We ran GGA-PBEsol on InAlS3 (space group P63/mmc) and found that its electron effective mass is 0.15 m_e.